Simulation summary

Within r2SCAN meta-GGA, an O-vacancy defect near the HfO2(100) (orthorhombic)/SiO2 (amorphous) interface (0.3 Å into the orthorhombic HfO2 from interface 1, total charge +2, reaction: H in the O vacancy + H on a nearby anion → the vacancy + H2) (remark: one path at one site in one model; an end point may not be fully relaxed; more than one step, with one saddle converged; the path dips below its end; only H's modes are counted, with one too many at the saddle; not checked against measurements) is found to have a zero-point vibrational energy (ZPVE) correction to the forward barrier height, with H of -0.016 eV, a ΔZPE of the forward barrier for D of -0.012 eV, a zero-point contribution to the barrier of the back reaction with hydrogen of 0.107 eV, a zero-point energy correction to the reverse barrier for deuterium of 0.075 eV, a zero-point vibrational energy (ZPVE) correction to the energy of reaction, with H of -0.123 eV and a change in reaction energy due to zero-point energy, deuterated of -0.087 eV.
an O vacancy near the interface of HfO2/SiO2 on Si(110) (0.4 Å into the amorphous SiO2 from interface 3, the second interface of SiO2 with HfO2, total charge 0, reaction: Si-Si + H2 → Si-H + H-Si) was studied in r2SCAN meta-GGA (remark: one path at one site in one model; the reactants have a lower arrangement; only H's modes are counted; not checked against measurements), where its zero-point vibrational energy (ZPVE) correction to the forward barrier height, with H equals -0.051 eV, its ΔZPE of the forward barrier for D equals -0.036 eV, its zero-point contribution to the barrier of the back reaction with hydrogen equals -0.152 eV, its zero-point energy correction to the reverse barrier for deuterium equals -0.108 eV, its zero-point vibrational energy (ZPVE) correction to the energy of reaction, with H equals 0.101 eV and its change in reaction energy due to zero-point energy, deuterated equals 0.072 eV.
Within r2SCAN meta-GGA, a Si dangling bond (backed by three Si, a centre of the Pb family) near the interface of Si(001)/SiO2 system (0.9 Å into the Si from interface 1, total charge -1, reaction: Si-H + H in a bond of the channel → bare Si + H2) (remark: one path at one site in one model; the bonds that change differ from those named; the reactants have a lower arrangement; only H's modes are counted, with one too many at the saddle; the same calculation in HSE06 missed its lab check) is found to have a zero-point vibrational energy (ZPVE) correction to the forward barrier height, with H of -0.074 eV, a ΔZPE of the forward barrier for D of -0.053 eV, a zero-point contribution to the barrier of the back reaction with hydrogen of -0.054 eV, a zero-point energy correction to the reverse barrier for deuterium of -0.038 eV, a zero-point vibrational energy (ZPVE) correction to the energy of reaction, with H of -0.021 eV and a change in reaction energy due to zero-point energy, deuterated of -0.015 eV.